formula  space group  system  theory  result
Al₅Cu  P4/mmm, no. 123  -  HSE06  density of states within about 0.2 eV of the Fermi level 0.313 states/eV per atom
Sr2MgBi2  Cmc21  (110) surface, 14.1 Å film  r²SCAN+D3(BJ)-ATM  calculated band gap 0.75 eV
Al₁₁Ga₄P₄Sb₁₂Si  Cm, no. 8  -  r2SCAN  calculated widest gap near the Fermi level 0.651 eV; calculated gap between filled and empty levels 0.000 eV
face-centered cubic Ac  -  -  PBEsol  bulk modulus 26 GPa